| Compound | Case | Functional | Remark | Electronic energy of the intermediate (IM, adduct) relative to the separated-reactant asymptote [kJ mol⁻¹] |
|---|---|---|---|---|
| hydrolytic cleavage of the silicon–carbon bond in Si(OH)<sub>3</sub>-C(SiH<sub>3</sub>)<sub>3</sub> (a molecular model for SiC or SiCO) by H<sub>3</sub>O⁺ in aqueous acid | 3 additional explicit water molecules, 1 M etchant, associative mechanism | ωB97M-V/SMD//B3LYP-D4 | this method missed its lab check; a structure keeps a stray imaginary mode; probably too high, as the hydronium must stay beside the bond | 21.3 |